[HSE06] Pt2BaS3 (P4_12_12, no. 92), La_Ba: (+1/0) CTL above the VBM = 2.02 eV, (+1/0) CTL below the CBM = 0.05 eV